DFT results

An In atom (with a share of the trapped electrons; neighbours O at 2.11, 2.23, 2.24, 2.25 and 2.41 Å; nearest metal In at 2.93 Å; 1.97 Å from the defect) at an O vacancy (charge 0; the missing O was bonded to 2 In and 1 Ga; nearest metals In at 1.5 Å, In at 2.0 Å, Ga at 2.1 Å, Ga at 3.2 Å and Zn at 3.4 Å) in amorphous In-Ga-Zn oxide (In:Ga:Zn = 2:1:2) was studied in r2SCAN (remark: such values missed their lab check, which had only other elements; a learned potential made the glass), where its QCC C_Q for In-115 equals 204 MHz and its quadrupole asymmetry parameter η equals 0.46.
P in place of Cu at a Σ5 symmetric tilt grain boundary in FCC Cu (boundary plane (210), tilt axis [001]) (GB coverage of one P atom per 0.14 nm², uniaxial strain along the GB normal at 0 K with no lateral strain, 30-site bicrystal supercell, shortest dimension 3.6 Å, 12 Å between GBs, zero strain at the solute-free bicrystal length, positive in tension) was studied in PBEsol (remark: not fully relaxed), where its tensile stress at 21% strain equals 7.1 GPa.